Calculated properties

thermal ALD of CuAl2 on Al-terminated θ-CuAl2(001) from [CuCl]3, then Al(CH3)2Cl, then H2, doses: 10 Pa for 2 s then 100 Pa for 10 s then 100 Pa for 10 s, with 5 s purges
functional: a mean-field microkinetic model on rev-vdW-DF2 (worse than guessing on published processes)
remark: this model missed its lab check; growth may be false or begin too cold, as the functionals may put it too far downhill; growth from the precursor alone may be false; saturation is unsure, as dense layers rebuild the surface; self-limited growth, off the film's composition, with solid C favoured; not yet steady
net areal density of Al atoms added per cycle at 300 °C: 2.0 atoms/nm²
net areal density of Cu atoms added per cycle at 300 °C: 4.8 atoms/nm²